amorphous La0.7Al0.3O1.5–GaN interface | r²SCAN (remark: a learned potential made the glass) | insulator density 5.41 g/cm³ | insulator's optical permittivity 3.78